compound  space group  theory  r²SCAN linear spin-splitting constant α$_{VBM}$ [eV Å]  valence-band-edge valley splitting calculated with r²SCAN [meV]
Cu3GaTe2I2  P-4m2  r²SCAN with spin-orbit coupling  0.18  0.000
In$_2$BiSe$_3$I  R3m, rhombohedral  r²SCAN with spin-orbit coupling  0.66  0.000